First-principles data

Calculations on an H on metal at interstitial H (charge -1) in a-In-Zn-O (cation ratio In:Zn = 1:2) with HSE06 on r2SCAN geometries (remark: such values missed their lab check, which had only other elements; a learned potential made the glass; some sites may ionize in a larger cell; some sites aren't minima in HSE06; some sites include a lasting rearrangement of the glass; most sites probably have a lower form) yield a size of the quadrupole coupling C_Q of ²H (mean over the 6 sites where it's bonded to 1 In and 2 Zn) of 0.053 MHz and a size of the quadrupole coupling C_Q of ²H (mean over the 6 sites where it's bonded to 2 Zn) of 0.054 MHz.
Calculations on a hydroxyl's H at an O vacancy holding two H (charge +2) in a-In-Zn-O (cation ratio In:Zn = 1:1) with LAK on r2SCAN geometries (remark: such values missed their lab check, which had only other elements; a learned potential made the glass; some sites aren't minima in HSE06; some sites include a lasting rearrangement of the glass) yield a size of the quadrupole coupling C_Q of ²H (mean over 7 sites) of 0.203 MHz, a size of the quadrupole coupling C_Q of ²H (lowest of 7 sites) of 0.163 MHz, a size of the quadrupole coupling C_Q of ²H (highest of 7 sites) of 0.263 MHz and a scatter (1σ) of the size of the quadrupole coupling C_Q of ²H (over 7 sites) of 0.041 MHz.
Calculations on an H on metal at an O vacancy holding one H (charge -1; with two electrons trapped on metals) in amorphous mixed oxide of indium, gallium and zinc in the atomic proportions 10:1:1 with HSE06 on r2SCAN geometries (remark: such values missed their lab check, which had only other elements; a learned potential made the glass; most sites may ionize in a larger cell; some sites aren't minima in HSE06; some sites include a lasting rearrangement of the glass; most sites are probably less stable than at charge +1) yield a size of the quadrupole coupling C_Q of ²H (mean over 23 sites) of 0.056 MHz, a size of the quadrupole coupling C_Q of ²H (lowest of 23 sites) of 0.035 MHz, a size of the quadrupole coupling C_Q of ²H (highest of 23 sites) of 0.085 MHz, a scatter (1σ) of the size of the quadrupole coupling C_Q of ²H (over 23 sites) of 0.013 MHz, a size of the quadrupole coupling C_Q of ²H (mean over the 5 sites where it's bonded to 1 In) of 0.056 MHz and a size of the quadrupole coupling C_Q of ²H (mean over the 12 sites where it's bonded to 2 In) of 0.051 MHz.
With HSE06 on r2SCAN geometries, we obtain for an H on metal at interstitial H (charge -1) in amorphous mixed oxide of indium, gallium and zinc in the atomic proportions 2:1:3 (remark: such values missed their lab check, which had only other elements; a learned potential made the glass; some sites aren't minima in HSE06; some sites include a lasting rearrangement of the glass; most sites probably have a lower form) a size of the quadrupole coupling C_Q of ²H (mean over the 3 sites where it's bonded to 1 In and 1 Ga) of 0.068 MHz, a size of the quadrupole coupling C_Q of ²H (mean over the 5 sites where it's bonded to 1 In and 1 Zn) of 0.070 MHz, a size of the quadrupole coupling C_Q of ²H (mean over the 7 sites where it's bonded to 2 Zn) of 0.063 MHz and a size of the quadrupole coupling C_Q of ²H (mean over the 3 sites where it's bonded to 3 Zn) of 0.063 MHz.
Calculations on a hydroxyl's H at an O vacancy holding two H (charge +2) in a-In-Zn-O (cation ratio In:Zn = 1:3) with LAK on r2SCAN geometries (remark: such values missed their lab check, which had only other elements; a learned potential made the glass) yield a size of the quadrupole coupling C_Q of ²H (mean over 7 sites) of 0.247 MHz, a size of the quadrupole coupling C_Q of ²H (lowest of 7 sites) of 0.168 MHz, a size of the quadrupole coupling C_Q of ²H (highest of 7 sites) of 0.296 MHz and a scatter (1σ) of the size of the quadrupole coupling C_Q of ²H (over 7 sites) of 0.048 MHz.
With r²SCAN, we obtain for an H on metal at an O vacancy holding two H (charge +2) in a-Ga-Zn-O (cation ratio Ga:Zn = 1:5) (remark: such values missed their lab check, which had only other elements; a learned potential made the glass; some sites include a lasting rearrangement of the glass) a size of the quadrupole coupling C_Q of ²H (mean over 7 sites) of 0.056 MHz, a size of the quadrupole coupling C_Q of ²H (lowest of 7 sites) of 0.039 MHz, a size of the quadrupole coupling C_Q of ²H (highest of 7 sites) of 0.072 MHz, a scatter (1σ) of the size of the quadrupole coupling C_Q of ²H (over 7 sites) of 0.013 MHz, a size of the quadrupole coupling C_Q of ²H (mean over the 4 sites where it's bonded to 1 Ga and 1 Zn) of 0.066 MHz and a size of the quadrupole coupling C_Q of ²H (mean over the 3 sites where it's bonded to 2 Zn) of 0.043 MHz.
Calculations on a hydroxyl's H at an O vacancy holding two H (charge +2) in a-In-Ga-O (cation ratio In:Ga = 2:1) with LAK on r2SCAN geometries (remark: such values missed their lab check, which had only other elements; a learned potential made the glass; some sites include a lasting rearrangement of the glass) yield a size of the quadrupole coupling C_Q of ²H (mean over 8 sites) of 0.211 MHz, a size of the quadrupole coupling C_Q of ²H (lowest of 8 sites) of 0.138 MHz, a size of the quadrupole coupling C_Q of ²H (highest of 8 sites) of 0.303 MHz and a scatter (1σ) of the size of the quadrupole coupling C_Q of ²H (over 8 sites) of 0.064 MHz.
Calculations on an H on metal at an O vacancy holding two H (charge +2) in Ga2O3 in the amorphous phase with LAK on r2SCAN geometries (remark: such values missed their lab check, which had only other elements; a learned potential made the glass) yield a size of the quadrupole coupling C_Q of ²H (mean over 8 sites) of 0.075 MHz, a size of the quadrupole coupling C_Q of ²H (lowest of 8 sites) of 0.060 MHz, a size of the quadrupole coupling C_Q of ²H (highest of 8 sites) of 0.101 MHz and a scatter (1σ) of the size of the quadrupole coupling C_Q of ²H (over 8 sites) of 0.015 MHz.
Calculations on an H on metal at an O vacancy holding one H (charge -1; with two electrons trapped on metals) in InGaZnO4 in a low-density amorphous state at 5.53 g/cm³ with r²SCAN (remark: such values missed their lab check, which had only other elements; a learned potential made the glass; some sites may ionize in a larger cell; some sites aren't minima in HSE06; some sites include a lasting rearrangement of the glass; most sites are probably less stable than at charge +1) yield a size of the quadrupole coupling C_Q of ²H (mean over 29 sites) of 0.063 MHz, a size of the quadrupole coupling C_Q of ²H (lowest of 29 sites) of 0.023 MHz, a size of the quadrupole coupling C_Q of ²H (highest of 29 sites) of 0.090 MHz, a scatter (1σ) of the size of the quadrupole coupling C_Q of ²H (over 29 sites) of 0.017 MHz and a size of the quadrupole coupling C_Q of ²H (mean over the 6 sites where it's bonded to 1 Ga) of 0.073 MHz.
Calculations on an H on metal at an O vacancy holding two H (charge +2) in a-In-Ga-O (cation ratio In:Ga = 3:1) with r²SCAN (remark: such values missed their lab check, which had only other elements; a learned potential made the glass; some sites include a lasting rearrangement of the glass) yield a size of the quadrupole coupling C_Q of ²H (mean over 8 sites) of 0.056 MHz, a size of the quadrupole coupling C_Q of ²H (lowest of 8 sites) of 0.021 MHz, a size of the quadrupole coupling C_Q of ²H (highest of 8 sites) of 0.099 MHz and a scatter (1σ) of the size of the quadrupole coupling C_Q of ²H (over 8 sites) of 0.030 MHz.